Simulation summary

- a bilayer of α-In2Se3-type Al2Se3 (fourfold side up) on α-In2Se3-type Al2Se3 (fourfold side down) midway between AbBcA BcAaB and AbBcA CaBbC stacking, sites lettered from the bottom, anions in capitals: HSE06-D3(BJ) on r2SCAN+rVV10 geometries (remark: not checked against measurements; sensitive to the layer spacing, which this method didn't relax) energy relative to AbBcA BcAaB stacking 28.83 meV per unit cell
- F at the coincidence interface of Ru(0001) with Ti(0001), one solute atom per 1.01 nm², matched at 16:13 surface cells, rotated by 13.9°, Ti strained by 2.2% and 2.2%: DFT-r2SCAN (remark: this method missed its lab check; an idealized interface, with no sites tried inside the Ti; a lower structure may exist; a lower, rearranged form isn't counted; the conductor would break within itself first) Rice-Wang change in the work of separation per solute atom (negative if embrittling) (solute on the Ru fracture surface) 0.40 eV, change in the work of separation per area (solute on the Ru fracture surface) 0.06 J/m²
- (111) crystal plane of beta-phase PbF₂, as a surface, ligand transfer F* + SiHCl(CH3)2 → Cl* + SiHF(CH3)2, which hands Cl to a top Pb atom (originally bonded to 7 F), 1.35 nm² supercell: HSE06-D3(BJ)//r2SCAN+rVV10 (remark: r2SCAN+rVV10 missed its lab check on barriers; may include a rearrangement of the surface) reverse barrier (from the adsorbed products) 1.05 eV
- overlayer of Al₂O₃ on (001)-oriented In₀.₅Ga₀.₅As terminated by cations, O vacancy (charge 0; 0.8 Å into the amorphous Al2O3 from the interface; nearest its centre are In at 1.4 Å, Al at 1.9 Å and O at 2.8 Å) in a stack: PBEsol on HSE06 geometries (remark: atoms' shifts narrowly missed their lab check; one small model of the interface; the alloy is an ordered stand-in; atoms move off their sites) initial-state Al 2p binding-energy shift caused by the defect (one atom 4.0 Å from the defect's centre) 0.08 eV, initial-state O 1s binding-energy shift caused by the defect (one atom 4.0 Å from the defect's centre) 0.04 eV, initial-state Al 2p binding-energy shift caused by the defect (one atom 4.2 Å from the defect's centre) 0.12 eV